First-principles data

PET-OMAD-S (machine-learned potential) gives Tl5GaBi6 [I4/mmm] an enthalpy of formation of 0.05 eV/atom.

MS2 predicts that Sb2AlAs3 [I-4m2] has an enthalpy of formation of 0.10 eV/atom.

DFT (PBEsol) gives Pd3Ag3Sn2 [Pmm2] (remark: doubtful: it includes the strain energy of another functional's geometry) an enthalpy of formation of -0.17 eV/atom.

DFT-LDA predicts that YTe [P63/mmc] has an enthalpy of formation of -1.45 eV/atom.

SevenNet-0 (machine-learned potential) gives Ta4Ti3C7 [Cm] an enthalpy of formation of -0.81 eV/atom.

BLYP gives Co6PtNi [P-6m2] (remark: doubtful: it includes the strain energy of another functional's geometry) an enthalpy of formation of 0.03 eV/atom.

BLYP gives MnCo2NiB2 [Cm] (remark: doubtful: it includes the strain energy of another functional's geometry) an enthalpy of formation of -0.14 eV/atom.

DFT-LDA predicts that Cd3S2Se [P2/m] has an enthalpy of formation of -0.54 eV/atom.